Calculated properties

When tetragonal FeTiTaO6 (P42nm) is calculated with PBE, the magnetic moment is 0.00 μB per atom.